Calculated properties

## Hf1 In1 N1 Ti1 in #164, Ti-site Fe, sublattice concentration 1/8
r²SCAN results
substitution energy E_sub: 2.5 eV

## H8CdCuO4Cl4 in P-1, N substituting for O (2-fold site), 1 in 8
HSE results
remark: doubtful
calculated widest DOS gap near the Fermi level EF: 2.234 eV